Calculated properties

* zinc-blende InP, Va_In–N_P pair, spin-1/2 center with charge -2, near-Cs symmetry: HSE06 hybrid DFT summed spin population Σρ(In) 0.04 electrons, summed spin population Σρ(N) 0.00 electrons, summed spin population Σρ(P) 0.96 electrons